HfPbS3 (space group R3c), -1.6% biaxial strain in the (0001) plane / GGA-PBEsol / conduction-band effective mass: 0.36 mₑ
F2GaH4Lu (space group I4/mmm) / HSE / theoretical direct gap Eg,dir: 4.460 eV